formula; symmetry; system; observed; functional; elastic shear modulus [GPa]; Young's modulus [GPa]
L12 LuPt3; -; spin-unpolarized; -; DFT-r2SCAN; 86; 226
GdOs2B2 (gadolinium osmium boride); Fddd, orthorhombic; -; -; DFT-r2SCAN; 63; 173
Ta2CN; P63/mmc, hexagonal; -; -; DFT-r2SCAN; 205; 512
KRh2Te2 (potassium rhodium telluride); I4/mmm, tetragonal; spin-unpolarized; -; DFT-r2SCAN; 13; 36
Rb3LiBe4As4; P21/m; -; -; r²SCAN+rVV10; 12; 30
intermetallic ThScAl; I4/mmm, tetragonal; -; -; DFT-r2SCAN; 22; 59
RbAuF4 (rubidium gold fluoride); I4/mcm, tetragonal; -; -; r²SCAN+rVV10; 8; 22
t-Na3SbS4; -; -; -; r²SCAN+rVV10; 10.6; 28
RbNaLi4Sb2; R-3m; -; -; DFT-r2SCAN; 16; 37
intermetallic NbReGa8; Pm-3m, cubic; -; -; DFT-r2SCAN; 65; 159
intermetallic Ta3Ir; Pm-3n, cubic; -; -; DFT-r2SCAN; 136; 348
CoPa2O6 (cobalt protactinium oxide); Pbcn, orthorhombic; -; -; r²SCAN+U; 59; 160
Na4SiS4; P42/nmc, tetragonal; -; -; DFT-PBE; 14.3; 37
intermetallic YRhGa; Pnma, orthorhombic; -; -; DFT-r2SCAN; 28; 79
Rb3Mg4Sb5O18; P321; -; -; r²SCAN+rVV10; 27; 69
WMnB (tungsten manganese boride); P4/m, tetragonal; -; -; DFT-r2SCAN; 158; 357
TlCrSe2; R3m; -; -; DFT-r2SCAN; 27; 69
intermetallic Ti4VOs2Cu; P4/mmm, tetragonal; -; -; DFT-r2SCAN; 78.4; 207
BaLa(BO3)(CO3); P21/m, monoclinic; -; -; DFT-r2SCAN; 30; 80
BaNiTiSeS2; Cmcm, orthorhombic; -; -; DFT-r2SCAN; 28; 73
CaP4O11; P21/c; -; -; r²SCAN+rVV10; 22; 54
ScTiNbB6 (scandium titanium niobium boride); P-6m2, hexagonal; -; -; DFT-r2SCAN; 252.9; 568
intermetallic GdRhBi; Pnma, orthorhombic; -; -; DFT-r2SCAN; 32; 86
B19 MgCd; -; -; -; DFT-r2SCAN; 28; 70
TlLu2CuS4 (thallium lutetium copper sulfide); R3m, rhombohedral; -; -; r²SCAN+rVV10; 35; 89
W2CrB6 (tungsten chromium boride); Cmcm, orthorhombic; spin-unpolarized; -; DFT-PBE; 240; 566
intermetallic YIrSn; P-62m, hexagonal; -; -; r²SCAN+rVV10; 46; 124
PtGe2 (platinum germanide); Fm-3m, cubic; -; -; DFT-r2SCAN; 12; 34
Bi2O2Se; I4/mmm, tetragonal; -; Young's modulus 59.9 GPa; r²SCAN+rVV10; 33; 89
NpCo2; R3m; -; -; DFT-r2SCAN; 41; 109
LuFe3B2 (lutetium iron boride); P6/mmm, hexagonal; spin-unpolarized; -; DFT-r2SCAN; 126; 321
Eu3BiN (europium bismuth nitride); Pm-3m, cubic; -; -; DFT-r2SCAN; 37.5; 92